We ran r2SCAN meta-GGA on Y4ZnPSe2 (space group P2/m) and found that its unscreened plasma energy of the conduction electrons is 2.51 eV, its minimum principal-axis bare plasma energy ħω_p,min is 2.30 eV, its energy of the lowest-lying plasmon is 15.90 eV, its solar energy absorption of an opaque layer is 56 %, its visible light transmittance of a 10 nm film is 53 % and its width of the hyperbolic region is 0.00 eV.
When Ca2PtP2 (space group C2/m) is calculated with r2SCAN meta-GGA, the unscreened plasma energy of the conduction electrons is 2.99 eV, the minimum principal-axis bare plasma energy ħω_p,min is 0.99 eV, the energy of the lowest-lying plasmon is 15.78 eV, the solar energy absorption of an opaque layer is 59 %, the visible light transmittance of a 10 nm film is 43 % and the width of the hyperbolic region is 0.50 eV.
We ran r2SCAN meta-GGA on tetragonal YMgSi2 (space group No. 141) and found that its unscreened plasma energy of the conduction electrons is 3.09 eV, its minimum principal-axis bare plasma energy ħω_p,min is 1.84 eV, its energy of the lowest-lying plasmon is 15.25 eV, its solar energy absorption of an opaque layer is 43 %, its visible light transmittance of a 10 nm film is 23 % and its width of the hyperbolic region is 0.00 eV.
We ran r2SCAN meta-GGA on monoclinic BiTeO4 (space group No. 15) and found that its unscreened plasma energy of the conduction electrons is 2.46 eV, its minimum principal-axis bare plasma energy ħω_p,min is 1.28 eV, its energy of the lowest-lying plasmon is 1.59 eV, its photon-energy span of the clear window above the plasmon is 1.07 eV, its solar energy absorption of an opaque layer is 73 % and its visible light transmittance of a 10 nm film is 83 %.
We ran r2SCAN meta-GGA on rhombohedral ordered Ta1.5Nb1.5Rh (space group No. 155) and found that its unscreened plasma energy of the conduction electrons is 3.72 eV, its energy of the lowest-lying plasmon is 22.53 eV, its localised surface plasmon Q factor (−ε1/ε2) for 633 nm light is 0.13, its solar energy absorption of an opaque layer is 33 %, its visible light transmittance of a 10 nm film is 10 % and its width of the hyperbolic region is 0.00 eV.
We ran r2SCAN meta-GGA on La4CoAu2 (space group C2/m) and found that its unscreened plasma energy of the conduction electrons is 2.73 eV, its minimum principal-axis bare plasma energy ħω_p,min is 2.27 eV, its energy of the lowest-lying plasmon is 11.24 eV, its localised surface plasmon Q factor (−ε1/ε2) for 633 nm light is 0.34, its solar energy absorption of an opaque layer is 39 % and its visible light transmittance of a 10 nm film is 29 %.
We ran r2SCAN meta-GGA on orthorhombic LiIrPt2 (space group No. 65) and found that its unscreened plasma energy of the conduction electrons is 7.44 eV, its minimum principal-axis bare plasma energy ħω_p,min is 6.70 eV, its localised surface plasmon Q factor (−ε1/ε2) for 633 nm light is 0.97, its solar energy absorption of an opaque layer is 23 %, its visible light transmittance of a 10 nm film is 18 % and its width of the hyperbolic region is 0.00 eV.
We ran r2SCAN meta-GGA on Y3Pd2Sn4 (space group C2/m) and found that its unscreened plasma energy of the conduction electrons is 3.16 eV, its minimum principal-axis bare plasma energy ħω_p,min is 2.69 eV, its energy of the lowest-lying plasmon is 13.26 eV, its solar energy absorption of an opaque layer is 49 %, its visible light transmittance of a 10 nm film is 27 % and its width of the hyperbolic region is 0.00 eV.
We ran r2SCAN meta-GGA on tetragonal YSc2Fe (space group No. 123) and found that its unscreened plasma energy of the conduction electrons is 3.68 eV, its minimum principal-axis bare plasma energy ħω_p,min is 2.99 eV, its energy of the lowest-lying plasmon is 12.60 eV, its localised surface plasmon Q factor (−ε1/ε2) for 633 nm light is 0.16, its solar energy absorption of an opaque layer is 44 % and its visible light transmittance of a 10 nm film is 31 %.
When monoclinic Sc2Ni2Zn3 (space group No. 12) is calculated with r2SCAN meta-GGA, the unscreened plasma energy of the conduction electrons is 4.42 eV, the minimum principal-axis bare plasma energy ħω_p,min is 2.94 eV, the energy of the lowest-lying plasmon is 12.92 eV, the localised surface plasmon Q factor (−ε1/ε2) for 633 nm light is 0.40, the solar energy absorption of an opaque layer is 36 % and the visible light transmittance of a 10 nm film is 27 %.
When Ti6Ga5Al (space group C2/m) is calculated with r2SCAN meta-GGA, the unscreened plasma energy of the conduction electrons is 4.55 eV, the minimum principal-axis bare plasma energy ħω_p,min is 4.00 eV, the energy of the lowest-lying plasmon is 15.95 eV, the solar energy absorption of an opaque layer is 46 %, the visible light transmittance of a 10 nm film is 27 % and the width of the hyperbolic region is 0.00 eV.
We ran r2SCAN meta-GGA on hexagonal Ti3Ir2Zn3 (space group No. 189) and found that its unscreened plasma energy of the conduction electrons is 3.16 eV, its minimum principal-axis bare plasma energy ħω_p,min is 3.01 eV, its energy of the lowest-lying plasmon is 14.01 eV, its solar energy absorption of an opaque layer is 41 %, its visible light transmittance of a 10 nm film is 20 % and its width of the hyperbolic region is 0.00 eV.
When monoclinic Ag5Se2F2 (space group No. 12) is calculated with r2SCAN meta-GGA, the unscreened plasma energy of the conduction electrons is 2.31 eV, the minimum principal-axis bare plasma energy ħω_p,min is 0.90 eV, the energy of the lowest-lying plasmon is 1.48 eV, the photon-energy span of the clear window above the plasmon is 0.00 eV, the solar energy absorption of an opaque layer is 68 % and the visible light transmittance of a 10 nm film is 69 %.
When rhombohedral Ni2PdSi4 (space group No. 166) is calculated with r2SCAN meta-GGA, the unscreened plasma energy of the conduction electrons is 6.09 eV, the minimum principal-axis bare plasma energy ħω_p,min is 3.11 eV, the energy of the lowest-lying plasmon is 19.33 eV, the solar energy absorption of an opaque layer is 42 %, the visible light transmittance of a 10 nm film is 29 % and the width of the hyperbolic region is 0.15 eV.
When tetragonal Y2RhIr3Si4 (space group No. 115) is calculated with r2SCAN meta-GGA, the unscreened plasma energy of the conduction electrons is 4.03 eV, the minimum principal-axis bare plasma energy ħω_p,min is 2.26 eV, the energy of the lowest-lying plasmon is 19.66 eV, the localised surface plasmon Q factor (−ε1/ε2) for 633 nm light is 0.16, the solar energy absorption of an opaque layer is 43 % and the visible light transmittance of a 10 nm film is 30 %.
We ran r2SCAN meta-GGA on La4IrSn2 (space group C2/m) and found that its unscreened plasma energy of the conduction electrons is 2.32 eV, its minimum principal-axis bare plasma energy ħω_p,min is 1.99 eV, its energy of the lowest-lying plasmon is 11.92 eV, its solar energy absorption of an opaque layer is 50 %, its visible light transmittance of a 10 nm film is 29 % and its width of the hyperbolic region is 0.00 eV.
We ran r2SCAN meta-GGA on tetragonal SrLa2SnC (space group No. 123) and found that its unscreened plasma energy of the conduction electrons is 1.52 eV, its minimum principal-axis bare plasma energy ħω_p,min is 1.38 eV, its energy of the lowest-lying plasmon is 6.91 eV, its solar energy absorption of an opaque layer is 57 %, its visible light transmittance of a 10 nm film is 33 % and its width of the hyperbolic region is 0.00 eV.
We ran r2SCAN meta-GGA on rhombohedral ordered ZrGa0.5Al1.5 (space group No. 166) and found that its unscreened plasma energy of the conduction electrons is 1.97 eV, its energy of the lowest-lying plasmon is 16.44 eV, its solar energy absorption of an opaque layer is 43 %, its visible light transmittance of a 10 nm film is 18 %, its width of the hyperbolic region is 0.00 eV and its interband ε2 averaged over 800–2500 nm is 37.
When rhombohedral VSeS (space group No. 166) is calculated with r2SCAN+rVV10, the unscreened plasma energy of the conduction electrons is 1.41 eV, the minimum principal-axis bare plasma energy ħω_p,min is 0.25 eV, the energy of the lowest-lying plasmon is 7.25 eV, the solar energy absorption of an opaque layer is 57 %, the visible light transmittance of a 10 nm film is 39 % and the width of the hyperbolic region is 0.00 eV.
We ran r2SCAN meta-GGA on tetragonal BaCa2MgNi (space group No. 123) and found that its unscreened plasma energy of the conduction electrons is 2.99 eV, its minimum principal-axis bare plasma energy ħω_p,min is 2.88 eV, its energy of the lowest-lying plasmon is 8.81 eV, its localised surface plasmon Q factor (−ε1/ε2) for 633 nm light is 0.34, its solar energy absorption of an opaque layer is 46 % and its visible light transmittance of a 10 nm film is 39 %.
When tetragonal Ca2MgRh4P3 (space group No. 115) is calculated with r2SCAN meta-GGA, the unscreened plasma energy of the conduction electrons is 3.46 eV, the minimum principal-axis bare plasma energy ħω_p,min is 3.27 eV, the energy of the lowest-lying plasmon is 18.12 eV, the localised surface plasmon Q factor (−ε1/ε2) for 633 nm light is 0.07, the solar energy absorption of an opaque layer is 44 % and the visible light transmittance of a 10 nm film is 27 %.
We ran r2SCAN meta-GGA on orthorhombic Au2GaSn (space group No. 59) and found that its unscreened plasma energy of the conduction electrons is 6.58 eV, its minimum principal-axis bare plasma energy ħω_p,min is 5.99 eV, its energy of the lowest-lying plasmon is 12.15 eV, its localised surface plasmon Q factor (−ε1/ε2) for 633 nm light is 0.91, its solar energy absorption of an opaque layer is 23 % and its visible light transmittance of a 10 nm film is 17 %.
We ran r2SCAN meta-GGA on orthorhombic SrAg3In3 (space group No. 59) and found that its unscreened plasma energy of the conduction electrons is 4.62 eV, its minimum principal-axis bare plasma energy ħω_p,min is 3.99 eV, its energy of the lowest-lying plasmon is 10.10 eV, its localised surface plasmon Q factor (−ε1/ε2) for 633 nm light is 0.91, its solar energy absorption of an opaque layer is 28 % and its visible light transmittance of a 10 nm film is 27 %.
We ran r2SCAN meta-GGA on tetragonal HfNiPd2 (space group No. 123) and found that its unscreened plasma energy of the conduction electrons is 2.57 eV, its minimum principal-axis bare plasma energy ħω_p,min is 2.49 eV, its energy of the lowest-lying plasmon is 14.69 eV, its solar energy absorption of an opaque layer is 44 %, its visible light transmittance of a 10 nm film is 9 % and its width of the hyperbolic region is 0.00 eV.
We ran r2SCAN meta-GGA on trigonal LiZrSe2 (space group No. 164) and found that its unscreened plasma energy of the conduction electrons is 4.01 eV, its minimum principal-axis bare plasma energy ħω_p,min is 1.69 eV, its energy of the lowest-lying plasmon is 1.59 eV, its interband transition threshold is 0.58 eV, its photon-energy span of the clear window above the plasmon is 0.28 eV and its solar energy absorption of an opaque layer is 62 %.
We ran r2SCAN meta-GGA on cubic LiLu2Ir (space group No. 225) and found that its unscreened plasma energy of the conduction electrons is 4.37 eV, its energy of the lowest-lying plasmon is 11.81 eV, its solar energy absorption of an opaque layer is 51 %, its visible light transmittance of a 10 nm film is 42 % and its interband ε2 averaged over 800–2500 nm is 20.
When orthorhombic YGaSi (space group No. 74) is calculated with r2SCAN meta-GGA, the unscreened plasma energy of the conduction electrons is 3.08 eV, the minimum principal-axis bare plasma energy ħω_p,min is 2.80 eV, the energy of the lowest-lying plasmon is 15.04 eV, the solar energy absorption of an opaque layer is 43 %, the visible light transmittance of a 10 nm film is 22 % and the width of the hyperbolic region is 0.00 eV.
We ran r2SCAN meta-GGA on tetragonal HfZr2Ni9 (space group No. 123) and found that its unscreened plasma energy of the conduction electrons is 2.22 eV, its minimum principal-axis bare plasma energy ħω_p,min is 2.15 eV, its energy of the lowest-lying plasmon is 15.27 eV, its solar energy absorption of an opaque layer is 40 %, its visible light transmittance of a 10 nm film is 9 % and its width of the hyperbolic region is 0.00 eV.
When hexagonal YZn2Ga (space group No. 194) is calculated with r2SCAN meta-GGA, the unscreened plasma energy of the conduction electrons is 3.07 eV, the minimum principal-axis bare plasma energy ħω_p,min is 2.99 eV, the energy of the lowest-lying plasmon is 13.54 eV, the solar energy absorption of an opaque layer is 41 %, the visible light transmittance of a 10 nm film is 12 % and the width of the hyperbolic region is 0.00 eV.
When tetragonal MnZnGa2 (space group No. 123) is calculated with r2SCAN meta-GGA, the unscreened plasma energy of the conduction electrons is 5.59 eV, the energy of the lowest-lying plasmon is 14.72 eV, the localised surface plasmon Q factor (−ε1/ε2) for 633 nm light is 0.15, the solar energy absorption of an opaque layer is 35 %, the visible light transmittance of a 10 nm film is 14 % and the width of the hyperbolic region is 0.00 eV.
We ran r2SCAN meta-GGA on tetragonal Y4IrPd3 (space group No. 123) and found that its unscreened plasma energy of the conduction electrons is 5.70 eV, its minimum principal-axis bare plasma energy ħω_p,min is 5.26 eV, its energy of the lowest-lying plasmon is 11.20 eV, its localised surface plasmon Q factor (−ε1/ε2) for 633 nm light is 0.62, its solar energy absorption of an opaque layer is 39 % and its visible light transmittance of a 10 nm film is 46 %.
We ran r2SCAN meta-GGA on La4AuIn12 (space group Im-3m) and found that its unscreened plasma energy of the conduction electrons is 3.54 eV, its energy of the lowest-lying plasmon is 11.61 eV, its localised surface plasmon Q factor (−ε1/ε2) for 633 nm light is 0.74, its solar energy absorption of an opaque layer is 31 %, its visible light transmittance of a 10 nm film is 23 % and its interband ε2 averaged over 800–2500 nm is 58.